rutile stannic oxide in P4_2/mnm, Cd(Sn), charge +1, spin 3/2, about C1 symmetry, nucleus: Sn with 6 O at 2.06 to 2.07 Å, 3.92 Å from the atom with the most spin, mean of 2 alike | r2SCAN on HSE06 geometries (remark: the isotropic part lacks core polarization) | isotropic ¹¹⁹Sn hyperfine coupling a 47.4 MHz | axial ¹¹⁹Sn hyperfine coupling b (A∥ = a + 2b) -0.90 MHz